Calculated properties

Zr₄Rh₃Ir (space group I4/mmm)
functional: DFT (r2SCAN)
principal component of the electric field gradient at the iridium site: 1.62 ×10²¹ V/m²
Ir-site field-gradient asymmetry parameter: 0.00

TlHgPuCl₆ (space group P3̄1c)
functional: r²SCAN+U
principal component of the electric field gradient at the mercury site: -0.78 ×10²¹ V/m²
Hg-site field-gradient asymmetry parameter: 0.29
Hg quadrupolar coupling constant CQ (absolute value): 7.31 MHz
highest Hg NQR frequency: 3.71 MHz

Ir₂Se₃ (space group R3̄c)
functional: DFT (r2SCAN)
principal component of the electric field gradient at the iridium site: 3.67 ×10²¹ V/m²
Ir-site field-gradient asymmetry parameter: 0.00
Ir quadrupolar coupling constant CQ (absolute value): 72.4 MHz
highest Ir NQR frequency: 36.2 MHz

Cu₅Au₂Si (space group I4/mmm)
functional: DFT (r2SCAN)
principal component of the electric field gradient at the gold site: 3.05 ×10²¹ V/m²
Au-site field-gradient asymmetry parameter: 0.00
Au quadrupolar coupling constant CQ (absolute value): 40.3 MHz
highest Au NQR frequency: 20.1 MHz

YMgAu₄Al₂ (space group R3̄m)
functional: DFT (r2SCAN)
principal component of the electric field gradient at the yttrium site: -0.18 ×10²¹ V/m²

Sr3Au2Al9 (space group Immm)
functional: DFT (r2SCAN)
principal component of the electric field gradient at the gold site: 8.41 ×10²¹ V/m²
Au-site field-gradient asymmetry parameter: 0.83
Au quadrupolar coupling constant CQ (absolute value): 111 MHz
highest Au NQR frequency: 61.7 MHz

LaPtGa₂Si (space group I4mm)
functional: DFT (r2SCAN)
principal component of the electric field gradient at the platinum site: -5.62 ×10²¹ V/m²
Pt-site field-gradient asymmetry parameter: 0.00

Y4PtZn (space group F-43m)
functional: DFT (r2SCAN)
principal component of the electric field gradient at the platinum site: 40.2 ×10²¹ V/m²
Pt-site field-gradient asymmetry parameter: 0.00